Q: What does HSE06 on r²SCAN geometries give for an O atom (bonded to 4 Zn; 2.93 Å from the defect) at an O vacancy holding one H (charge +1; as H on metal; the missing O was bonded to 2 In and 2 Zn; nearest metals Zn at 1.9 Å, In at 2.2 Å, In at 2.4 Å, Zn at 2.7 Å and Zn at 3.6 Å) in amorphous indium zinc oxide with an atomic In:Zn ratio of 1:5 (remark: such values missed their lab check; a learned potential made the glass)?
A: The quadrupole coupling C_Q of ¹⁷O is 1.74 MHz.

Q: What does r2SCAN meta-GGA give for an O atom (bonded to 2 In and 1 Ga; 3.06 Å from the defect) at an O vacancy holding one H (charge +1; as H on metal; the missing O was bonded to 3 In and 1 Ga; nearest metals Ga at 1.9 Å, In at 2.1 Å, In at 2.3 Å, In at 2.7 Å and In at 3.6 Å) in amorphous In-Ga oxide (In:Ga = 1:2) (remark: such values missed their lab check; a learned potential made the glass)?
A: The quadrupole coupling C_Q of ¹⁷O is 5.83 MHz and the field-gradient asymmetry η is 0.45.

Q: What does LAK on r²SCAN geometries give for an O atom (bonded to 3 Ga; 3.35 Å from the defect) at interstitial H (charge -1; as H on metal; nearest metals Zn at 1.6 Å, Ga at 1.8 Å, Ga at 2.6 Å, Ga at 3.2 Å and In at 3.2 Å) in a-In–Ga–Zn–O with cation ratio In:Ga:Zn = 1:2:1 (remark: such values missed their lab check; a learned potential made the glass; usually not the lowest form at this charge; includes a lasting rearrangement of the glass)?
A: The quadrupole coupling C_Q of ¹⁷O is 4.27 MHz.

Q: What does r2SCAN meta-GGA give for an O atom (bonded to 2 Ga and 1 Zn at 1.85 to 2.01 Å) in amorphous gallium zinc oxide with an atomic Ga:Zn ratio of 1:2 (quenched, defect-free, sample ID 4) (remark: such values missed their lab check; a learned potential made the glass)?
A: The quadrupole coupling C_Q of ¹⁷O is 4.22 MHz and the field-gradient asymmetry η is 0.35.